Calculated properties

r2SCAN gives Co₃Fe (space group P6̄m2, #187) a magnetization M of 2.0 μ_B/atom.

PBE predicts that MoFeB (space group Fmmm) (+1% biaxial strain in the (001) plane) has a magnetization M of 0.0 μ_B/atom.

PBE gives HoAs (space group Fm-3m) (+1.5% biaxial strain in the (110) plane) (remark: not the ground state) a magnetization M of 1.9 μ_B/atom.

LDA predicts that CdNiCl4 (space group C2/m) (+2.4% uniaxial strain along [010], other dimensions held) has a magnetization M of 0.3 μ_B/atom.

LAK gives ZnMnTe₂ (space group Pmmm, #47) a magnetization M of 0.0 μ_B/atom.

PBE predicts that TiVO₄ (space group I4̄m2, #119) (relaxed from F₂₂₂) has a magnetization M of 0.2 μ_B/atom.

r2SCAN predicts that BiMn₂SbO₆ (space group R3, #146) has a magnetization M of 0.8 μ_B/atom.

PBE gives Co₂Hf₃Sn₄ (space group Cm, #8) a magnetization M of 0.0 μ_B/atom.